DFT results

When Cd1 Ti2 [P6$_{3}$/mmc] is calculated with r²SCAN+SOC, the magnetic moment per atom is 0.7 μB/atom.
We ran PBEsol on Fe5 Ga4 Mn1 [P4/mmm] and found that its volume per atom is 11 Å³ per atom.
We ran r²SCAN+rVV10 on S7 Sn3 Te1 Ti1 [P3m1] (ε_[11-20] = -1.2%, uniaxial) and found that its unit-cell edge length a is 3.653 Å, its unit-cell edge length c is 24.21 Å, its crystallographic density D$_{x}$ is 4.524 g cm⁻³, its average nearest-neighbor distance is 2.565 Å, its shortest center-to-vertex distance in the Te coordination polyhedron is 2.892 Å and its distance from Te to its farthest first-shell neighbor is 2.899 Å.
We ran HSE06 on Fe3 Mn1 Ni12 [P4/mmm] (ε_[110] = -0.5%, uniaxial) and found that its magnetic moment per atom is 1.5 μB/atom.
We ran TPSS on Hf2Co [I4/mcm] and found that its computed band gap is 0.0 eV. When Hf2Co (E9_3, Fd-3m) is measured, the band gap is 0 eV (a metal, no gap).
When Al3 Eu1 Mg1 [I-4m2] is calculated with r2SCAN, the ΔH$_{f}$ is -0.3 eV/atom.
We ran r2SCAN on Cu1 In2 Mn1 S4 [Pmm2] and found that its computed band gap is 0.0 eV.
When Cl3 Cr1 F1 Tl2 [Immm] is calculated with PBEsol+DMFT, the computed band gap is 1.6 eV.
When Nb2 S10 Sn3 [C2/m] is calculated with rVV10, the computed band gap is 0.4 eV.
When H3 Li1 O2 [C2/m] ((001) biaxial strain, ε$_{∥}$ = +1.5%, ε$_{⊥}$ = 0) is calculated with HSE06+D3, the computed band gap is 6.7 eV.
When Co1 Ge1 Mg1 [P4/nmm] is calculated with vdW-DF2, the single-crystal elastic constant C33 is 145.2 GPa, the single-crystal elastic constant C44 is 30.42 GPa, the Hill-averaged Poisson ratio is 0.298, the polycrystalline longitudinal sound velocity is 4.982 km/s, the shear sound speed (polycrystalline) is 2.671 km/s and the Debye temperature from elastic constants is 348.3 K.
When Y3C2 [R-3m] (at 1.5 GPa) is calculated with LDA, the computed band gap is 0.0 eV.
When Al4GaP5 [I-4] is calculated with PET-MAD-S 1.6 (machine-learned potential), the volume per atom is 20 Å³ per atom.
When B2 Fe1 Hf1 Ir1 [I-4m2] is calculated with r2SCAN, the volume per atom is 11 Å³ per atom.
When S1 Se2 Te1 Zn4 [Pmm2] (P = 1 GPa) is calculated with PBEsol (remark: doubtful: the k-mesh, or the interpolation on it, may be too coarse), the direction-averaged optical dielectric constant is 7.664.
When Ga3 Ti1 [Pm-3m] (at the lattice parameters of TiAl$_{3}$) is calculated with PBEsol, the bulk modulus B$_{0}$ is 100 GPa.
We ran PBEsol on MgCdHg2Te4 [I-42m] (remark: without LO-TO splitting) and found that its highest optical phonon frequency at Γ is 243 cm⁻¹.
We ran BLYP+D3 on Bi2 In4 P1 Sb1 [I-4] (remark: doubtful: it includes the strain energy of another functional's geometry) and found that its ΔH$_{f}$ is -0.2 eV/atom.
We ran PBEsol on Ca4 O8 Ru1 Ti1 [Cmmm] and found that its N(E) within ~0.4 eV of E$_{F}$ is 0.262 states/eV per atom, its spin polarisation near the Fermi level is -81.73 % and its maximum local spin moment is 1.325 μB.
We ran r2SCAN on tetragonal La2CoO4 [I4/mmm] and found that its crystallographic density D$_{x}$ is 7.059 g cm⁻³, its average nearest-neighbor distance is 2.147 Å, its unit-cell edge length a is 3.839 Å, its unit-cell edge length c is 12.79 Å and its average of the 4 shortest interatomic distances from the Co site is 1.919 Å.
When Mn2 Se4 Sn1 [I-42m] is calculated with PBEsol+DMFT, the computed band gap is 0.8 eV.
We ran r2SCAN on TaNb2W5 [Cmmm] and found that its ΔH$_{f}$ is -0.1 eV/atom.
We ran HSE06 on Lu1 O6 Ti2 Y1 [P-3m1] (remark: doubtful: a missing or small moment may come from starting with too little spin, or none) and found that its magnetic moment per atom is 0.0 μB/atom.
We ran rVV10 on Mo1 O4 Zn1 [C2/c] and found that its m$_{h}$* (harmonic average over directions) is 1.419 m_e, its Voigt–Reuss–Hill shear modulus is 33.92 GPa, its Young's modulus (Voigt–Reuss–Hill average) is 85.61 GPa and its Hill-averaged Poisson ratio is 0.262.
We ran r2SCAN on Zr2PdCu [P4/mmm] (+2% uniaxial strain along [110], other dimensions held) and found that its average nearest-neighbor distance is 2.843 Å, its shortest center-to-vertex distance in the Pd coordination polyhedron is 2.881 Å and its distance from Pd to its farthest first-shell neighbor is 3.366 Å.
When Ir1 Y3 Zn2 [P4/mmm] is calculated with LDA (remark: doubtful: it includes the strain energy of another functional's geometry), the ΔH$_{f}$ is -0.5 eV/atom.
We ran PET-MAD-S 1.6 (machine-learned potential) on Au2 Sc1 Zn1 [Fm-3m] and found that its bulk modulus B$_{0}$ is 106 GPa.
When Pb4SnSe3Te2 [I4mm] is calculated with r2SCAN, the volume per atom is 32 Å³ per atom.
When Al1 As1 Ga6 Sb6 [R3m] (biaxially strained by -1% in the (0001) plane) is calculated with r2SCAN, the volume per atom is 28 Å³ per atom.
We ran r2SCAN on Ru3 Si2 Y1 [P6/mmm] (biaxially strained by +2% in the (10-10) plane) (remark: doubtful) and found that its E$_{strain}$ is 12.53 meV/atom.
When Fe5 Sn1 [C2/m] (ferromagnetic) is calculated with HSE06 (remark: doubtful: it includes the strain energy of another functional's geometry), the ΔH$_{f}$ is 0.0 eV/atom.
We ran HSE06 on Fe1 La1 O6 Ru2 [R3] (biaxially strained by +1.2% in the (0001) plane) and found that its magnetic moment per atom is 0.7 μB/atom.